Computed values

Q: What does HSE06 (relaxed in HSE06) give for H_i in a-In-Hf-Zn-O (In:Hf:Zn = 3:1:2) (145-atom sample no. 1, Fermi level at the conduction band minimum, against ½H2) (remark: a learned potential made the glass; not checked against measurements)?
A: The defect formation energy at the lowest-energy site, q = +1 is -0.75 eV, the formation energy at the most stable site in charge state -1 (hydride only at charge -1) is 0.09 eV and the formation energy at the energetically preferred site for a hydroxyl beside a pair of trapped electrons, net charge -1 is -0.68 eV.

Q: What does HISS give for H interstitial in amorphous In-Sn-O (In:Sn = 5:1) (155-atom sample no. 4, Fermi level at the conduction band minimum, against ½H2) (remark: a learned potential made the glass; not checked against measurements)?
A: The defect formation energy at the lowest-energy site, q = +1 is -1.57 eV and the formation energy at the most stable site in charge state -1 (hydride only at charge -1) is 0.40 eV.

Q: What does hybrid DFT (HSE06) give for interstitial H in amorphous In-Ga-Sn oxide (In:Ga:Sn = 4:1:1) (155-atom sample no. 5, Fermi level at the conduction band minimum, against ½H2) (remark: a learned potential made the glass; not checked against measurements)?
A: The defect formation energy at the lowest-energy site, q = +1 is -1.62 eV and the formation energy at the most stable site in charge state -1 (hydride only at charge -1) is 1.28 eV.

Q: What does DD-PBE0 give for interstitial H in amorphous In-Ge oxide (In:Ge = 5:1) (155-atom sample no. 2, Fermi level at the conduction band minimum, against ½H2) (remark: a learned potential made the glass; not checked against measurements; includes a lasting rearrangement of the glass)?
A: The formation energy at the energetically preferred site for a hydroxyl beside a pair of trapped electrons, net charge -1 is -0.29 eV.

Q: What does hybrid DFT (HSE06) give for interstitial H in amorphous In-Ga-Mg oxide (In:Ga:Mg = 1:1:1) (mean over samples, Fermi level at the conduction band minimum, against ½H2) (remark: a learned potential made the glass; not checked against measurements)?
A: The defect formation energy at the lowest-energy site, q = +1 is -0.77 eV and the formation energy at the most stable site in charge state -1 (hydride only at charge -1) is 0.43 eV.

Task: estimate the hybrid DFT (HSE06) result for H_i in a-In-W-Zn-O (In:W:Zn = 3:1:2) (155-atom sample no. 2, Fermi level at the conduction band minimum, against ½H2) (remark: a learned potential made the glass; not checked against measurements).
Answer: defect formation energy at the lowest-energy site, q = +1 -0.52 eV and formation energy at the most stable site in charge state -1 (hydride only at charge -1) 0.03 eV